Formula & System & Theory & Remark & Result \\
\hline
non-crystalline In–Ga–Zn oxide with [In]:[Ga]:[Zn] = 2:3:1 & Ga atom (bonded to 4 O at 1.79 to 1.88 Å), defect-free, quenched sample 7 & LAK on r2SCAN geometries & such values missed their lab check; a learned potential made the glass & ⁷¹Ga quadrupole coupling constant (C_Q) -17.3 MHz \\
a-InGaO (In:Ga = 2:1) & Ga atom (bonded to 4 O; 3.27 Å from the defect) at an O vacancy holding one H (charge -1; as H on metal; the missing O was bonded to 4 In; nearest metals In at 2.0 Å, In at 2.2 Å, In at 2.4 Å, In at 2.6 Å and Ga at 3.4 Å) & r²SCAN & such values missed their lab check; a learned potential made the glass; it may ionize in a larger cell; metals trap two of the electrons, and in HSE06 such forms are almost never as stable as charge +1; includes a lasting rearrangement of the glass & ⁷¹Ga quadrupole coupling constant (C_Q) 22.1 MHz; EFG tensor asymmetry 0.66 \\
non-crystalline In–Ga–Zn oxide with [In]:[Ga]:[Zn] = 3:1:2 & Ga atom (bonded to 5 O; 2.44 Å from the defect) at interstitial H (charge -1; as a hydroxyl; nearest metals Ga at 2.4 Å, Ga at 2.5 Å, In at 2.6 Å, In at 2.7 Å and Zn at 3.2 Å) & r²SCAN & such values missed their lab check; a learned potential made the glass; it may ionize in a larger cell; metals trap two of the electrons, and in HSE06 such forms are almost never as stable as charge +1 & ⁷¹Ga quadrupole coupling constant (C_Q) 8.9 MHz; EFG tensor asymmetry 0.25 \\
a-InGaO (In:Ga = 1:5) & Ga atom (bonded to 5 O at 1.88 to 2.02 Å) (the lower in coupling of 2 such), defect-free, quenched sample 8 & LAK on r2SCAN geometries & such values missed their lab check; a learned potential made the glass; the sign means little, as η is near 1 & ⁷¹Ga quadrupole coupling constant (C_Q) -7.0 MHz \\
a-GaZnO (Ga:Zn = 1:1) & Ga atom (bonded to 4 O; 3.78 Å from the defect) at an O vacancy with one H 2.8 Å away (charge -1; as H on metal; the missing O was bonded to 2 Ga and 1 Zn; the metals nearest to the vacant site are Ga at 1.5 Å, Zn at 1.9 Å, Ga at 2.1 Å, Zn at 3.3 Å and Ga at 3.4 Å) & LAK on r2SCAN geometries & such values missed their lab check; a learned potential made the glass; metals trap two of the electrons & ⁷¹Ga quadrupole coupling constant (C_Q) 12.8 MHz \\
non-crystalline In–Ga–Zn oxide with [In]:[Ga]:[Zn] = 1:3:6 & Ga atom (bonded to 4 O; 3.30 Å from the defect) at interstitial H (charge -1; as a hydroxyl; nearest metals Ga at 2.5 Å, Zn at 2.7 Å, Ga at 2.8 Å, Zn at 2.9 Å and In at 2.9 Å) & r²SCAN & such values missed their lab check; a learned potential made the glass; metals trap two of the electrons, and in HSE06 such forms are almost never as stable as charge +1; includes a lasting rearrangement of the glass & ⁷¹Ga quadrupole coupling constant (C_Q) -15.9 MHz; EFG tensor asymmetry 0.64 \\
a-InGaZnO4 (low density, 5.24 g/cc) & Ga atom (neighbours O at 1.80, 1.80, 1.81 and 1.97 Å; nearest metal In at 3.00 Å; 2.84 Å from the defect) at an O vacancy (charge +2; the missing O was bonded to 1 In and 2 Ga; nearest metals Ga at 2.0 Å, In at 2.6 Å, Zn at 2.8 Å, Ga at 2.8 Å and Ga at 3.2 Å) & HSE06 on r2SCAN geometries & such values missed their lab check; a learned potential made the glass; includes a lasting rearrangement of the glass & ⁷¹Ga quadrupole coupling constant (C_Q) 32.0 MHz; EFG tensor asymmetry 0.18 \\
non-crystalline In–Ga–Zn oxide with [In]:[Ga]:[Zn] = 3:2:1 & Ga atom (with a share of the trapped electrons; neighbours O at 1.84, 1.91 and 1.96 Å; nearest metal Ga at 2.54 Å; 3.81 Å from the defect) at an O vacancy holding one H (charge -1; as H on metal; the missing O was bonded to 2 In and 2 Ga; nearest metals Ga at 1.7 Å, Ga at 1.9 Å, In at 2.9 Å, In at 3.4 Å and In at 3.4 Å) & r²SCAN & such values missed their lab check; a learned potential made the glass; it may ionize in a larger cell; metals trap two of the electrons, and in HSE06 such forms are almost never as stable as charge +1; includes a lasting rearrangement of the glass & ⁷¹Ga quadrupole coupling constant (C_Q) 14.5 MHz; EFG tensor asymmetry 0.76 \\